crystal  symmetry  case  theory  remark  result
InAlP2  P-4m2  interstitial Mg  HSE06  a further charge may be stable; a lower state may be missing; this method missed its lab check  maximum stable charge state 2 e
rhombohedral Bi2Te3  R-3m  vanadium (V, which isn't a vacancy) on Bi's site  HSE06  this method missed its lab check  maximum stable charge state 0.00 e; lowest stable net charge -1 e
AsIn4P3  No. 215  substitutional Te on the P site (Te_P), ordered alloy  DD-RSH-CAM  this method missed its lab check  maximum stable charge state 1 e; lowest stable net charge 0.00 e
LiNbO3-type lithium tantalate  -  substitutional Mn on the Ta site (Mn_Ta)  r²SCAN with HSE06 band edges  this method missed its lab check  maximum stable charge state 2 e; lowest stable net charge -3 e